Calculated properties

W(110), with half a layer of O in threefold hollows (2×1), reaction [C4H9S]* + MoCl5 → Cl* + [C4H9S]MoCl4 at a full inhibitor layer of butanethiol (bound by BuSH → C4H9S* + ½ H2; 5.3 per nm²), 1.70 nm² cell, gas at 10 Pa | transition-state theory on rev-vdW-DF2//r2SCAN+rVV10 (remark: not checked against measurements; a higher saddle may lie on the way; an inhibitor lifts off the surface, over an unknown barrier; each molecule is taken to wait as the bound ion; from a constrained structure, not a true saddle; the adsorbed precursor is ionized, so this holds only at about one per cell; with estimated vibrations) | Arrhenius E<sub>a</sub> of the reaction from the adsorbed state at 400 °C 1.75 eV | log10 of the first-order rate constant for reaction of the adsorbed species, in s⁻¹, at 400 °C -0.7
clean (111) surface of copper, reaction [C7H5O2]* + HfCl4 → Cl* + [C7H5O2]HfCl3* at a full inhibitor layer of benzoic acid (bound by PhCOOH → C7H5O2* + ½ H2; 5.4 per nm²), lateral cell area 1.48 nm², under 10 Pa of gas | transition-state theory on rev-vdW-DF2//r2SCAN+rVV10 (remark: not checked against measurements; an inhibitor lifts off the surface, over an unknown barrier; from a constrained structure, not a true saddle; includes a rearrangement of the surface; the top may be a constrained point on the way into the layer; with estimated vibrations) | Arrhenius E<sub>a</sub> of the reaction from the adsorbed state at 250 °C 1.86 eV | log10 of the first-order rate constant for reaction of the adsorbed species, in s⁻¹, at 250 °C -3.9 | log10 of the probability of reaction per gas-surface collision at 250 °C -18.2
amorphous HfO<sub>2</sub> with 6.7 OH/nm², reaction [C8H17O3P]* + HfCl4 → Cl* + [C8H17O3P]HfCl3* at a full inhibitor layer of octylphosphonic acid (bound by OctPO3H2 + OH* → PC8H17O3* + H* + H2O; 5.0 per nm²), lateral cell area 1.19 nm², under 10 Pa of gas | transition-state theory on HSE06-D3(BJ)//r2SCAN+rVV10 (remark: not checked against measurements; one patch of a glass that a learned potential made; the reference layer relaxed to a lower form; the top may be a constrained point on the way into the layer; with estimated vibrations) | Arrhenius E<sub>a</sub> of the reaction from the adsorbed state at 250 °C 1.65 eV | log10 of the first-order rate constant for reaction of the adsorbed species, in s⁻¹, at 250 °C -4.5 | log10 of the reverse rate constant in s⁻¹ at 250 °C 4.9 | log10(r<sub>fwd</sub> / s⁻¹) per site at 250 °C, reverse reaction neglected -13.9
amorphous SiO<sub>2</sub> with 4.1 OH/nm², reaction O-[C10H23Si]* + HfCp(NMe2)3 → O-Hf(C5H5)(NMe2)2* + [C10H23Si]NMe2 (HfCp(NMe2)3 = (cyclopentadienyl)tris(dimethylamido)hafnium) at a full inhibitor layer of (dimethylamino)dimethyl(octyl)silane (bound by SiMe2(nOct)(NMe2) + H* → SiC10H23* + C2H7N; 2.8 per nm²), lateral cell area 1.45 nm², under 10 Pa of gas | transition-state theory on HSE06-D3(BJ)//r2SCAN+rVV10 (remark: not checked against measurements; a higher saddle may lie on the way; an unconfirmed saddle; one patch of a glass that a learned potential made; the slab has a lower form; with estimated vibrations) | Arrhenius E<sub>a</sub> of the reaction from the adsorbed state at 250 °C 3.98 eV | log10 of the first-order rate constant for reaction of the adsorbed species, in s⁻¹, at 250 °C -28.1 | log10 of the probability of reaction per gas-surface collision at 250 °C -37.9
TiN(111) slab with F adatoms filling all the positions that would continue the N sublattice, reaction F* + HfCp(NMe2)3 → NMe2* + Hf(C5H5)F(NMe2)2 (HfCp(NMe2)3 = (cyclopentadienyl)tris(dimethylamido)hafnium), lateral cell area 0.93 nm², under 10 Pa of gas | transition-state theory on r2SCAN+rVV10 (remark: this method missed its lab check on sticking probabilities; a lower path may exist; a structure isn't fully relaxed; crowded by its periodic images) | Arrhenius E<sub>a</sub> of the reaction from the adsorbed state at 250 °C 2.33 eV | log10 of the attempt frequency for reaction from the adsorbed state in s⁻¹ at 250 °C 9.2 | log10 of the first-order rate constant for reaction of the adsorbed species, in s⁻¹, at 250 °C -13.2 | log10 of the reverse rate constant in s⁻¹ at 250 °C -7.6 | log10 of the probability of reaction per gas-surface collision at 250 °C -26.0
bare Ru(0001), reaction Ru(EtCp)2 → C14H17Ru* + H* (by C-H scission; Ru(EtCp)2 = bis(ethylcyclopentadienyl)ruthenium) at a full inhibitor layer of pinacolborane (bound by HBpin → BC6H12O2* + ½ H2; 2.5 per nm²), less one molecule per cell,, 1.57 nm² cell, gas at 10 Pa | transition-state theory on r2SCAN+rVV10 (remark: not checked against measurements; an unconfirmed saddle; with estimated vibrations) | Arrhenius E<sub>a</sub> of the reaction from the adsorbed state at 250 °C 0.09 eV | log10 of the attempt frequency for reaction from the adsorbed state in s⁻¹ at 250 °C 13.1 | log10 of the first-order rate constant for reaction of the adsorbed species, in s⁻¹, at 250 °C 12.2 | log10 of the probability of reaction per gas-surface collision at 250 °C 0.0